| Formula | Case | Method | d(W–O) for the bond to the leaving group [Å] | W–F distance to the incoming group [Å] | Angle subtended at the central atom by the added group and the leaving group [deg] |
|---|---|---|---|---|---|
| first reaction intermediate formed when the HF2⁻ ion cleaves the W-O bond of WO2(OH)-OWO2OH (a model cluster for WO3) in aqueous solution | 3 further explicit waters, etchant at 1 mol/L, a path on which the metal first binds the new group; at this point: with the bond whole and a new group other than water on the metal | B3LYP-D4/C-PCM | 1.928 | 1.954 | 161 |